Calculated properties

With DFT (r2SCAN), we obtain for wurtzite Zn₀.₆₇Mg₀.₃₃O with gallium substituted on 12.5% of cation sites and a compensating cation-vacancy concentration of 6.25% of cation sites (zero stress, single Zn₂₃Mg₁₆Ga₆O₄₈ SQS, monodomain state) (remark: not checked against measurements) an elastic constant C11 of 187 GPa, an elastic constant C12 of 105 GPa, an elastic constant C13 of 92 GPa, an elastic constant C33 of 143 GPa and an elastic constant C44 of 42 GPa.

Calculations on adsorbed NH₃ + adsorbed O → adsorbed NH₂ + adsorbed OH on Si-terminated NiSi₂(111) with r2SCAN+rVV10//rev-vdW-DF2 (remark: the same calculation in rev-vdW-DF2 missed its lab check; no saddle, as the path falls straight to the products; the top lies below the separated reactants or products) yield an energy of the proposed path's top above the separately adsorbed reactants of -0.73 eV.

Calculations on the O atom (of those within 4 Å) whose 1s level changes most at interstitial H (charge -1) in a-InGaZnO₄ obtained at a quenching rate of 270 K ps⁻¹ with LAK ΔSCF on r2SCAN geometries (remark: not checked against measurements; a learned potential made the glass; without the cell's charged background, about 0.2 eV higher per unit of positive charge; some sites aren't minima in HSE06; some sites include a lasting rearrangement of the glass; most sites probably have a lower form) yield a core-level O 1s binding-energy shift (relative to its element's mean in the defect-free film, mean over the 4 sites where it's bonded to 1 In, 1 Ga and 1 Zn) of -0.17 eV and a core-level O 1s binding-energy shift (relative to its element's mean in the defect-free film, mean over the 4 sites where it's bonded to 1 In, 1 Ga and 2 Zn) of -0.36 eV.

With PW6B95-D3(BJ)//ωB97X-D3(BJ), we obtain for the reactant complex of the gas-phase oxidative addition Ru(CH3)Cp(CO) + HCl → RuH(CH3)CpCl(CO) (S = 0) (remark: not checked against measurements) an enthalpy at 298 K relative to the separated reactants of -44.6 kJ/mol.

Calculations on polar orthorhombic (Pca21) ZrO2 with Si on 6.25% of the cation sites ((001) film at -1% biaxial strain, one quasi-random Zr30Si2O64 cell, single domain, axis 1 the long one and 3 along the polarization as counted from fluorite) with r2SCAN+rVV10 (remark: not checked against measurements) yield a piezoelectric constant e33 of -1.37 C/m², a piezoelectric constant e31 of -1.36 C/m², a piezoelectric constant e32 of -1.73 C/m², a piezoelectric constant e15 of -0.23 C/m² and a piezoelectric constant e24 of 0.95 C/m².

With ωB97M-V//ωB97X-D3(BJ), we obtain for the gas-phase dissociative ionization e⁻ + GaMe2(StBu) → GaMe(StBu) + CH3⁺ + 2 e⁻ (remark: not checked against measurements) a thermochemical threshold energy at 0 K of 12.90 eV.

With DFT (r2SCAN), we obtain for the (001) surface plane of NiSi [Pnma] (MnP-type structure, axes b < a < c, 16.7 Å slab, relaxed in the 1×1 cell, cut between atomic planes 0.93 Å apart, with Si outermost on both sides, for the Ni atom 0.48 Å below the outermost atom) an outward displacement from the bulk site of -0.08 Å, a lateral displacement from the bulk site of 0.06 Å, a Bader charge of -0.61 e and a shortest Ni-Si distance of 2.266 Å.

Calculations on an In atom (neighbours O at 2.11, 2.13, 2.14, 2.15 and 2.16 Å; nearest metal Zn at 3.03 Å; 3.25 Å from the defect) at an O vacancy (charge +1; the missing O was bonded to 1 In, 1 Ga and 1 Zn; nearest metals Ga at 1.7 Å, In at 2.0 Å, Zn at 2.3 Å, In at 3.2 Å and Zn at 3.4 Å) in amorphous mixed oxide of indium, gallium and zinc in the atomic proportions 4:2:3 with LAK on r2SCAN geometries (remark: not checked against measurements; a learned potential made the glass; the isotropic part lacks core polarization; this form is never the stable one in HSE06) yield an isotropic ¹¹⁵In hyperfine coupling of -27.8 MHz, a principal ¹¹⁵In hyperfine value (smallest in size) of -26.4 MHz, a principal ¹¹⁵In hyperfine value (middle in size) of -27.5 MHz and a principal ¹¹⁵In hyperfine value (largest in size) of -29.4 MHz.

Calculations on Si₃Ge:As (P-4m2, [As] = 2.5×10²⁰ cm⁻³, 2.08% of Ge sites) (neutral dopants arranged periodically in an ordered alloy, fixed undoped r2SCAN cell, without spin-orbit interaction) with LAK on r2SCAN geometries (remark: not checked against measurements) yield a Fermi level above the conduction band edge (undoped host with as many electrons in rigid bands) of 0.226 eV and a density of states at the Fermi level (undoped host with as many electrons in rigid bands) of 2.7e+21 per eV per cm³.

Calculations on Sc substituting for Al at the (110) antiphase boundary in AlAs [F-43m] (after shear displacement parallel to the boundary plane, starting from the ideal structure, defect charge q = 0) with DFT (r2SCAN) (remark: not checked against measurements; the reference site may not be converged) yield a segregation energy (on the site nearest the fault plane, negative if bound) of 0.745 eV and a segregation energy (on the lowest site near the fault, negative if bound) of -0.122 eV.

With r2SCAN ΔSCF on r2SCAN+rVV10 geometries, we obtain for a C atom (bonded to H and C, and to Si of the surface; one of 2 alike) of intact adsorbed C2H2 on unpassivated silicon (100) in the p(2×2) tilted-dimer structure (θ = 0.85 nm⁻²) (remark: not checked against measurements) an initial-state part of the C 1s shift (relative to C bonded to H and C in gaseous C2H2) of 0.84 eV.

With r2SCAN+rVV10, we obtain for a single Pt atom on free-standing graphene with a single C vacancy (biaxial tension, 4%) (adatom at its adsorption site, supercell with 71 sheet atoms) a work function (on the atom's side) of 4.34 eV.

Calculations on the reaction Si-O + H2S → Si-SH + H-O of one molecule with one Si-O bond in glassy SiO₂ (avg. over 3 typical bond sites) with rev-vdW-DF2 on r2SCAN+rVV10 geometries (remark: the same calculation in r2SCAN+rVV10 missed its lab check on reaction energies; a learned potential made the glass) yield a reaction energy (from the free gas and the empty glass, negative if favourable) of 1.36 eV.

Calculations on a threefold-coordinated C atom with one dangling bond and three Si neighbours, near the interface between SiO₂ and the polar (0001) and (000-1) faces of 4H-SiC (model no. 3) (0.9 Å deep in 4H-SiC, interface 2, C-face (000-1) 4H-SiC/SiO₂) with hybrid DFT (HSE06) (remark: one site in one model) yield a net spin moment (charge state +1) of 0.00 μB, a length of the C atom's shortest bond, to Si (charge state +1) of 1.871 Å and an intrinsic atomic orbital (IAO) charge of the C atom (charge state +1) of -0.57 e.

With DFT (PBEsol), we obtain for the coincidence interface of Rh(111) with Ti-terminated TiN(111) (near-coincidence 16:13 cell, rotated through 13.9°, TiN layer under -0.4% and -0.4% in-plane strain) (remark: not checked against measurements; an idealized interface) a work of cleaving inside the Rh, leaving its interfacial layer attached of 3.81 J/m².

With scalar-relativistic r2SCAN, we obtain for an isolated neutral Lu–Hf atom pair (lowest unrestricted SCF solution located) an expectation value of S² (0.9 Å apart) of 0.76, an expectation value of S² (1 Å apart) of 0.76, an expectation value of S² (1.1 Å apart) of 0.76, an expectation value of S² (1.2 Å apart) of 3.76, an expectation value of S² (1.3 Å apart) of 3.76 and an expectation value of S² (1.4 Å apart) of 3.76.

Calculations on MoOCl₃* → MoOCl₂* + Cl* on the Mo/N-terminated β-Mo₂N(001) surface with optB88-vdW//rev-vdW-DF2 (remark: this method puts whole depositions too far uphill) yield a reaction energy (each species adsorbed separately) of 0.17 eV.

With r2SCAN ΔSCF on r2SCAN+rVV10 geometries, we obtain for a surface Hf atom (bonded to 4 O and 3 Cl; 2.1 Å below the surface's top heavy atom; one of 3 alike) of chlorinated monoclinic HfO2(-111), with 2.3 terminal Cl and 6.9 bridging Cl per nm² (remark: its lab check passed, but had no case like this; its calibration, in a metal, may not carry over; less sure for a transition metal in a compound) a core-level Hf 4f7/2 binding energy (from the vacuum level, calibrated to one measured line) of 23.29 eV.

With harmonic transition-state theory on r2SCAN+rVV10//rev-vdW-DF2, we obtain for CH₃CH₂OH* → CH₂CH₂OH* + H* on Ru(0001) (remark: the same calculation in rev-vdW-DF2 missed its lab check on barriers) a log10 of the forward rate constant in s⁻¹ (200 °C) of 7.4, a log10 of the forward rate constant in s⁻¹ (300 °C) of 8.2, a log10 of the forward rate constant in s⁻¹ (400 °C) of 8.7, a log10 of the backward rate constant in s⁻¹ (300 °C, per site at unit coverages) of 5.0 and a log10 of the reaction probability per collision from the gas (300 °C) of -0.1.

With rev-vdW-DF2//r2SCAN+rVV10, we obtain for the reaction SiH4(g) + Cl* → SiH3* + HCl(g) (exchange with a surface group; the two bonds swap partners) at a surface Ge atom on (2×1) phase of Cl-covered Ge(001) (2.56 nm² simulation cell) (remark: not checked against measurements) an activation barrier (from the adsorbed state) of 1.36 eV, a transition-state energy (relative to the separated reactants) of 1.26 eV, a reverse barrier (from the adsorbed products) of 1.19 eV and an overall barrier (largest rise from any state to a later one, desorption included) of 1.36 eV.

Calculations on Si₂Cl₆ precursor or reactant on an unpassivated β-Ga₂O₃(010) surface (0.73 intact molecules per nm²) with r2SCAN+rVV10 (remark: partly dissociated, with a bond stretched by over 18%; the surface is metastable, as it has a lower form; at best metastable, as a reacted form is lower in r2SCAN+rVV10) yield a shortest bond from adsorbate Cl to surface Ga of 2.22 Å, a shortest bond from adsorbate Si to surface O of 1.67 Å, a largest change in Si-Cl bond length on adsorption of 0.498 Å and a largest change in Si-Si bond length on adsorption of 0.021 Å.

Calculations on the surface step MoO₂F₂* + Zn* → MoO₂F* + ZnF* on the (110) face of molybdenum with optB88-vdW//rev-vdW-DF2 (remark: this method puts whole depositions too far uphill) yield a reaction energy (each species adsorbed separately) of 0.04 eV.

With DFT (PBEsol), we obtain for polar orthorhombic (Pca21) HfO2 with Ca on 3.12% of the cation sites and compensating vacancies on 1.56% of the O sites ((001) film at +3% biaxial strain, one quasi-random Hf31CaO63 cell, uniform polarization reversal with oxygen crossing the cation planes, through Pbcm) (remark: the same calculation in r2SCAN+rVV10 missed its lab check; real films switch at far lower fields) an intrinsic coercive field from the path's steepest slope (forward) of 17.2 MV/cm and an intrinsic coercive field from the path's steepest slope (backward) of 17.0 MV/cm.

With HSE06-D3(BJ) on r2SCAN+rVV10 geometries, we obtain for one HF molecule on free-standing monolayer h-BN with a triangular nine-atom hole (six B and three N) whose 9 rim atoms each carry one H (in its physisorption well on the way out) a theoretical gap between the filled and empty levels at Γ (in a periodic sheet of 96 atoms) of 5.30 eV.